* GaAl$_3$P$_4$ [P-43m], Cu$_\text{i}$, ordered alloy, at the chemical-potential limit that minimizes the defect formation energy, μ_Cu = 0 eV referenced to the element: r2SCAN with HSE06 band edges + a hydrogenic model with r2SCAN's band mass (remark: a lower state may be missing; not checked against measurements) defect formation energy at the valence band maximum (q = 0) 2.13 eV
* alpha-quartz germanium(IV) oxide [P3$_1$21], Ni$_\text{i}$, dopant-favourable growth limit, μ_Ni − μ_Ni(elemental) = -0.22 eV: r2SCAN with HSE06 band edges (remark: a lower state may be missing; not checked against measurements) defect formation energy at the valence band maximum (q = +1) -1.79 eV, defect formation energy at the valence band maximum (q = 0) 2.92 eV, defect formation energy at the valence band maximum (q = -1) 8.34 eV
* BiSbTe$_3$ [P2/m], Mn$_\text{i}$, ordered alloy, at the chemical-potential limit that minimizes the defect formation energy, μ_Mn = -1.04 eV referenced to the element: r2SCAN+rVV10 with HSE06 band edges (remark: an unsure finite-size correction; a lower state may be missing; not checked against measurements) defect formation energy at the valence band maximum (q = +2) 0.22 eV, formation energy with the Fermi level at midgap 0.82 eV
* monoclinic ZrO2 [P21/c], Re on Zr's site, with the pure elements as reservoirs: HSE06 (remark: a hybrid suits this metal reservoir poorly; not checked against measurements) defect formation energy at the valence band maximum (q = -3) 22.00 eV
* antiferroelectric lead(II) zirconate, N$_\text{i}$, Δμ$_i$ = 0 for all elements, relative to the elemental phases: HSE06 (remark: a lower state may be missing; an unsure finite-size correction; not checked against measurements) defect formation energy at the valence band maximum (q = +5) -1.84 eV
* MgZn$_7$Se$_8$ [F-43m], B$_\text{Mg}$, ordered alloy, at the chemical-potential limit that minimizes the defect formation energy, μ_B = -0.17 eV and μ_Mg = -2.64 eV referenced to the elements: r2SCAN with HSE06 band edges (remark: not checked against measurements) defect formation energy at the valence band maximum (q = +1) -0.20 eV, defect formation energy at the valence band maximum (q = -1) 5.02 eV, formation energy with the Fermi level at midgap 1.04 eV
* Ga$_7$AlAs$_8$ [F-43m], Ru$_\text{Al}$, ordered alloy, at the chemical-potential limit that minimizes the defect formation energy, μ_Ru = -0.6 eV and μ_Al = -0.88 eV referenced to the elements: r2SCAN with HSE06 band edges (remark: not checked against measurements) defect formation energy at the valence band maximum (q = +1) 1.61 eV, defect formation energy at the valence band maximum (q = 0) 2.33 eV, defect formation energy at the valence band maximum (q = -1) 3.64 eV, formation energy with the Fermi level at midgap 2.33 eV
* w-indium mononitride, Br$_\text{N}$, growth conditions Δμ_Br = -1.53 eV and Δμ_N = -0.2 eV, measured from the elemental solids or gases: r2SCAN with HSE06 band edges (remark: an unsure finite-size correction; not converged with the cell's size; not checked against measurements) defect formation energy at the valence band maximum (q = +2) -0.76 eV, formation energy with the Fermi level at midgap -0.08 eV
* Al$_8$SbAs$_7$ [F-43m], N$_\text{As}$, ordered alloy, Wyckoff 24g, coordinated by 4 Al at an average distance of 2.47 Å, most favourable growth limit, chemical potentials relative to the elemental phases of -2.71 eV (N) and -0.71 eV (As): r2SCAN with HSE06 band edges (remark: not checked against measurements) defect formation energy at the valence band maximum (q = 0) 2.41 eV, formation energy with the Fermi level at midgap 2.41 eV
* silicon carbodiimide nitride [Aea2], Mo$_\text{C}$, growth conditions Δμ_Mo = -1.71 eV and Δμ_C = 0 eV, measured from the elemental solids or gases: r2SCAN with HSE06 band edges (remark: the host itself is unstable; the chemical potentials are unsure; not converged with the cell's size; not checked against measurements) defect formation energy at the valence band maximum (q = +2) 0.60 eV, defect formation energy at the valence band maximum (q = +1) 2.19 eV, defect formation energy at the valence band maximum (q = 0) 4.90 eV, defect formation energy at the valence band maximum (q = -1) 7.89 eV, defect formation energy at the valence band maximum (q = -2) 11.99 eV, formation energy with the Fermi level at midgap 4.90 eV
* trigonal yttrium oxide fluoride, Co$_\text{Y}$, growth conditions chosen to minimise the dopant's formation energy, chemical potentials of -1.77 eV (Co) and -8.27 eV (Y) referenced to the elements: r2SCAN with HSE06 band edges (remark: an unsure finite-size correction; not checked against measurements) defect formation energy at the valence band maximum (q = -4) 22.78 eV
* hafnium zirconate [Cmmm], Co$_\text{i}$, dopant-favourable growth limit, μ_Co − μ_Co(elemental) = 0 eV: r2SCAN with HSE06 band edges (remark: a lower state may be missing; an unsure finite-size correction; not checked against measurements) defect formation energy at the valence band maximum (q = +4) -6.55 eV
* C-type lanthanum sesquioxide, W$_\text{i}$, dopant-favourable growth limit, μ_W − μ_W(elemental) = 0 eV: r2SCAN with HSE06 band edges (remark: a lower state may be missing; an unsure finite-size correction; not checked against measurements) defect formation energy at the valence band maximum (q = +6) -11.36 eV, defect formation energy at the valence band maximum (q = +5) -9.43 eV, defect formation energy at the valence band maximum (q = +4) -7.17 eV
* InAl$_3$P$_4$ [P-43m], Sb$_\text{In}$, ordered alloy, at the chemical-potential limit that minimizes the defect formation energy, μ_Sb = 0 eV and μ_In = -0.76 eV referenced to the elements: r2SCAN with HSE06 band edges (remark: not checked against measurements) defect formation energy at the valence band maximum (q = +2) -0.86 eV, defect formation energy at the valence band maximum (q = +1) 0.30 eV, defect formation energy at the valence band maximum (q = 0) 1.96 eV, defect formation energy at the valence band maximum (q = -1) 4.36 eV, formation energy with the Fermi level at midgap 1.51 eV
* InAl$_3$As$_4$ [P-43m], Gd$_\text{Al}$, ordered alloy, at the chemical-potential limit that minimizes the defect formation energy, μ_Gd = -2.83 eV and μ_Al = -0.47 eV referenced to the elements: r2SCAN with HSE06 band edges (remark: the guest's 4f shell is frozen; not checked against measurements) defect formation energy at the valence band maximum (q = 0) 1.96 eV, formation energy with the Fermi level at midgap 1.96 eV
* C-type scandium sesquioxide, Au$_\text{i}$, dopant-favourable growth limit, μ_Au − μ_Au(elemental) = 0 eV: r2SCAN with HSE06 band edges (remark: a lower state may be missing; not checked against measurements) defect formation energy at the valence band maximum (q = +2) 1.20 eV, defect formation energy at the valence band maximum (q = +1) 2.82 eV, defect formation energy at the valence band maximum (q = 0) 6.94 eV, defect formation energy at the valence band maximum (q = -1) 10.34 eV, formation energy with the Fermi level at midgap 5.67 eV
* zinc-blende ZnS, N$_\text{i}$, dopant-favourable growth limit, μ_N − μ_N(elemental) = -1.03 eV: r2SCAN with HSE06 band edges (remark: a lower state may be missing; not converged with the cell's size; not checked against measurements) defect formation energy at the valence band maximum (q = +2) 3.79 eV
* anatase (titanium(IV) oxide), Ni$_\text{i}$, dopant-favourable growth limit, μ_Ni − μ_Ni(elemental) = 0 eV: r2SCAN with HSE06 band edges (remark: a lower state may be missing; not checked against measurements) defect formation energy at the valence band maximum (q = +4) -7.47 eV
* Zn$_4$SeS$_3$ [P-43m], O$_\text{S}$, ordered alloy, at the chemical-potential limit that minimizes the defect formation energy, μ_O = -1.85 eV and μ_S = -0.54 eV referenced to the elements: r2SCAN with HSE06 band edges (remark: not checked against measurements) defect formation energy at the valence band maximum (q = 0) 0.81 eV, defect formation energy at the valence band maximum (q = -1) 4.27 eV, defect formation energy at the valence band maximum (q = -2) 7.38 eV, formation energy with the Fermi level at midgap 0.81 eV
* MgZnO2 [Pmc21], B on Mg's site, an ordered alloy, in the growth that favours it most, with chemical potentials relative to the elements of -2.01 eV for B and -2.66 eV for Mg: r2SCAN with HSE06 band edges + a hydrogenic model with r2SCAN's band mass (remark: the host itself is unstable; the chemical potentials are unsure; not checked against measurements) defect formation energy at the valence band maximum (q = 0) 1.89 eV
* cubic BAs [F-43m], Re on B's site, in the growth that favours it most, with chemical potentials relative to the elements of -0.89 eV for Re and -0.24 eV for B: r2SCAN with HSE06 band edges (remark: not checked against measurements) defect formation energy at the valence band maximum (q = +2) 5.34 eV, defect formation energy at the valence band maximum (q = +1) 4.74 eV, defect formation energy at the valence band maximum (q = 0) 4.71 eV, defect formation energy at the valence band maximum (q = -1) 6.57 eV, defect formation energy at the valence band maximum (q = -2) 8.73 eV, formation energy with the Fermi level at midgap 4.71 eV
* MgZn$_3$Se$_4$ [P-43m], P$_\text{i}$, ordered alloy, at the chemical-potential limit that minimizes the defect formation energy, μ_P = 0 eV referenced to the element: r2SCAN with HSE06 band edges (remark: a lower state may be missing; not checked against measurements) defect formation energy at the valence band maximum (q = +2) 1.41 eV, defect formation energy at the valence band maximum (q = +1) 1.64 eV, defect formation energy at the valence band maximum (q = 0) 3.10 eV, defect formation energy at the valence band maximum (q = -1) 4.80 eV, formation energy with the Fermi level at midgap 2.95 eV
* ordered inverse spinel dizinc stannate [P4$_1$22], As$_\text{O}$, Wyckoff site 8d, coordinated by 3 Zn and 1 Sn, average bond length 2.04 Å, under the growth conditions most favorable for the defect, Δμ_As = 0 eV, Δμ_O = -2.62 eV: r2SCAN with HSE06 band edges (remark: a lower state may be missing; not checked against measurements) defect formation energy at the valence band maximum (q = +1) 1.09 eV, defect formation energy at the valence band maximum (q = 0) 3.24 eV, defect formation energy at the valence band maximum (q = -1) 6.22 eV
* GaAl7N8 [Cm], interstitial Mn, an ordered alloy, with the pure elements as reservoirs: HSE06 (remark: a lower state may be missing; a hybrid suits this metal reservoir poorly; not checked against measurements) defect formation energy at the valence band maximum (q = 0) 7.07 eV, defect formation energy at the valence band maximum (q = -1) 12.02 eV, defect formation energy at the valence band maximum (q = -2) 17.02 eV
* α-aluminium trifluoride, Nb$_\text{Al}$, growth conditions chosen to minimise the dopant's formation energy, chemical potentials of -1.12 eV (Nb) and -4.14 eV (Al) referenced to the elements: r2SCAN with HSE06 band edges (remark: an unsure finite-size correction; not checked against measurements) defect formation energy at the valence band maximum (q = +2) -8.52 eV
* hafnium(IV) oxide [Pca2$_1$], Rh$_\text{Hf}$, Δμ$_i$ = 0 for all elements, relative to the elemental phases: HSE06 (remark: an unsure finite-size correction; a hybrid suits this metal reservoir poorly; not checked against measurements) defect formation energy at the valence band maximum (q = -5) 29.90 eV
* rhombohedral Bi2Se3 [R-3m], Ce on Bi's site, with chemical potentials relative to the elements of 0 eV for Ce and 0 eV for Bi: r2SCAN+rVV10 with HSE06 band edges + a polaron self-interaction correction (remark: not checked against measurements) defect formation energy at the valence band maximum (q = 0) -4.08 eV, formation energy with the Fermi level at midgap -4.08 eV
* Mg$_3$CdTe$_4$ [P-43m], Ti$_\text{Cd}$, ordered alloy, at the chemical-potential limit that minimizes the defect formation energy, μ_Ti = -0.69 eV and μ_Cd = 0 eV referenced to the elements: r2SCAN+rVV10 with HSE06 band edges (remark: not checked against measurements) defect formation energy at the valence band maximum (q = +2) -0.73 eV, defect formation energy at the valence band maximum (q = +1) -0.25 eV, defect formation energy at the valence band maximum (q = 0) 1.03 eV, defect formation energy at the valence band maximum (q = -1) 4.32 eV, formation energy with the Fermi level at midgap 1.03 eV
* rhombohedral LaAlO3 [R-3c], vanadium (V, which isn't a vacancy) on Al's site, in the growth that favours it most, with chemical potentials relative to the elements of -0.05 eV for V and -1.64 eV for Al: r2SCAN with HSE06 band edges (remark: not checked against measurements) defect formation energy at the valence band maximum (q = +2) -4.89 eV, defect formation energy at the valence band maximum (q = +1) -2.74 eV, defect formation energy at the valence band maximum (q = 0) 0.28 eV, defect formation energy at the valence band maximum (q = -1) 4.51 eV, formation energy with the Fermi level at midgap -0.08 eV
* luzonite Ga$_3$AlAs$_4$ [P-43m], Mo$_\text{Al}$, ordered alloy, at the chemical-potential limit that minimizes the defect formation energy, μ_Mo = -0.36 eV and μ_Al = -0.99 eV referenced to the elements: r2SCAN with HSE06 band edges (remark: not checked against measurements) defect formation energy at the valence band maximum (q = +2) 1.99 eV, defect formation energy at the valence band maximum (q = +1) 1.48 eV, defect formation energy at the valence band maximum (q = 0) 2.43 eV, defect formation energy at the valence band maximum (q = -1) 3.74 eV, defect formation energy at the valence band maximum (q = -2) 5.87 eV, formation energy with the Fermi level at midgap 2.31 eV
* γ-indium(II) selenide, C$_\text{i}$, dopant-favourable growth limit, μ_C − μ_C(elemental) = 0 eV: r2SCAN+rVV10 with HSE06 band edges (remark: a lower state may be missing; not checked against measurements) defect formation energy at the valence band maximum (q = -1) 5.22 eV, defect formation energy at the valence band maximum (q = -2) 6.78 eV
* 3C-carborundum, Au$_\text{i}$, dopant-favourable growth limit, μ_Au − μ_Au(elemental) = 0 eV: r2SCAN with HSE06 band edges (remark: a lower state may be missing; not checked against measurements) defect formation energy at the valence band maximum (q = -1) 13.22 eV